Calculated properties

compound & system & theory & remark & per-molecule reaction energy ΔE_r (from the uncoated surface and gaseous reactant, ΔE_r < 0 favorable) [eV] & reaction energy per unit area relative to the uncoated surface and gas-phase molecules (negative = favorable) [eV/nm²] \\
\hline
bare Cu(100) substrate & ordered monolayer of the phosphonic acid C4H11O3P (R-PO(OH)2 → RPO3H* + ½ H2, R = butyl), areal density 5.26 nm⁻², 2-molecule supercell & rev-vdW-DF2 & not checked against measurements; a proton has passed between the heads, so the equation gives their average form & -1.96 & -10.3 \\